DFT (PBEsol) run on TiTa2W4 [C2/m] finished: formation energy = -0.05 eV/atom
r²SCAN-L run on W2Co [I4/mcm] (remark: doubtful: it includes the strain energy of another functional's geometry) finished: formation energy = 0.05 eV/atom